{"compound": "cubic Si", "space_group": "Fd-3m", "system": "Ru dopant on the Si lattice site at the Shockley partial with 90° between its line and Burgers vector, Burgers vector 1/6⟨112⟩, line along ⟨110⟩, glide plane (111), core structure: glide set, with the double-period reconstruction, one defect per 15.4 Å of line", "method": "HSE06 on r2SCAN geometries", "remark": "the same calculation in r2SCAN missed its lab check", "defect–dislocation binding energy at midgap E_F, q = -1 at the core and q = 0 in the bulk, positive for attraction [eV]": 0.42, "segregation energy to the dislocation for charge state 0, sign chosen so that positive means attraction [eV]": 0.38}
{"compound": "SiC", "space_group": "F-43m", "system": "interstitial Li at the Si core of the 30° Shockley partial, Burgers vector 1/6⟨112⟩, line along ⟨110⟩, glide plane (111), core structure: glide set, with its core atoms paired along the line, one defect per 12.3 Å of line", "method": "HSE06 on r2SCAN geometries", "remark": "the same calculation in r2SCAN missed its lab check in Si", "E_b to the dislocation (E_b > 0 attractive), E_F − E_VBM = 0.77 eV [eV]": 0.81, "E_b to the dislocation (E_b > 0 attractive), E_F − E_VBM = 2.23 eV [eV]": 0.81}
{"compound": "cubic GaAs (gallium arsenide)", "space_group": "F-43m", "system": "substitutional Au on the Ga site at the Ga core of the undissociated 60° dislocation, Burgers vector 1/2⟨110⟩, line along ⟨110⟩, glide plane (111), core structure: glide set, with a 5/7 ring and a single period, one defect per 16.0 Å of line", "method": "r2SCAN", "remark": "this method missed its lab check in Si", "segregation energy to the dislocation for charge state 0, sign chosen so that positive means attraction [eV]": 1.54}
{"compound": "cubic GaP (gallium phosphide)", "space_group": "F-43m", "system": "H_i at the Ga core of the Lomer edge dislocation, Burgers vector 1/2⟨110⟩, line along ⟨110⟩, glide plane (001), core structure: 5/7 ring, one defect per 15.4 Å of line", "method": "dielectric-dependent r2SCAN hybrid on r2SCAN geometries", "remark": "the same calculation in r2SCAN missed its lab check in Si; includes the potential of a charged line, which depends on the cell; the crystal between the cell's cores is strongly sheared", "segregation energy to the dislocation for charge state +1, sign chosen so that positive means attraction [eV]": 1.74}
{"compound": "C", "space_group": "Fd-3m", "system": "interstitial O at the 90° Shockley partial, Burgers vector 1/6⟨112⟩, line along ⟨110⟩, glide plane (111), core structure: glide set, with the double-period reconstruction, one defect per 10.1 Å of line", "method": "HSE06 on r2SCAN geometries", "remark": "the same calculation in r2SCAN missed its lab check in Si", "segregation energy to the dislocation for charge state 0, sign chosen so that positive means attraction [eV]": 5.84}
{"compound": "hexagonal AlN (aluminum nitride)", "space_group": "P6_3mc", "system": "substitutional Be on the Al site at a pure-edge threading dislocation (b = a), Burgers vector 1/3⟨11-20⟩, line along [0001], glide plane (1-100), core structure: 4 ring, one defect per 10.0 Å of line", "method": "dielectric-dependent r2SCAN hybrid on r2SCAN geometries", "remark": "the same calculation in r2SCAN missed its lab check in Si; the clean core has a lower form, which was corrected for", "segregation energy to the dislocation for charge state -1, sign chosen so that positive means attraction [eV]": 1.89}
{"compound": "hexagonal GaN (gallium nitride)", "space_group": "P6_3mc", "system": "substitutional P on the N site at a pure-edge threading dislocation (b = a), Burgers vector 1/3⟨11-20⟩, line along [0001], glide plane (1-100), core structure: 8 ring, one defect per 10.4 Å of line", "method": "dielectric-dependent r2SCAN hybrid on r2SCAN geometries", "remark": "the same calculation in r2SCAN missed its lab check in Si; the clean core has a lower form, which was corrected for; the core shifts or is rebuilt, so it depends on the defects' spacing", "segregation energy to the dislocation for charge state 0, sign chosen so that positive means attraction [eV]": 3.04}
{"compound": "cubic InP (indium phosphide)", "space_group": "F-43m", "system": "substitutional Si on the P site at the In-core 30° Shockley partial, Burgers vector 1/6⟨112⟩, line along ⟨110⟩, glide plane (111), core structure: glide set, with its core atoms paired along the line, one defect per 16.7 Å of line", "method": "HSE06 on r2SCAN geometries", "remark": "the same calculation in r2SCAN missed its lab check in Si; includes the potential of a charged line, which depends on the cell", "binding energy of the defect to the dislocation, positive for attraction, Fermi level 65% of the way from VBM to CBM, charge state +1 at the core vs -1 in the bulk [eV]": 0.55, "segregation energy to the dislocation for charge state -1, sign chosen so that positive means attraction [eV]": 0.15}